According to N12, HfZrAsP(11-20) surface (#160) (d$_{slab}$ = 7.3 Å) has a theoretical E$_g$ of 0.00 eV.